First-principles data

| compound | case | theory | remark | segregation energy from the seventh atomic layer to the fifth atomic layer (negative if favourable) [eV] |
|---|---|---|---|---|
| clean InP(001)-2×4 with mixed dimers | neutral S atom on P's site, 2.77 nm² cell | rev-vdW-DF2//r²SCAN+rVV10 | r2SCAN+rVV10 missed its lab check; includes a rearrangement of the surface | -0.15 |